According to WC, C15 ZrCo2 (Fd-3m) (no spin) has a density of states within about 0.2 eV of the Fermi level of 1.307 states/eV per atom.